Computed values

MgCd2Zn3S6 (magnesium cadmium zinc sulfide) (space group P3m1)
functional: DFT (PBEsol)
theoretical lowest direct band-gap energy E_dir: 1.410 eV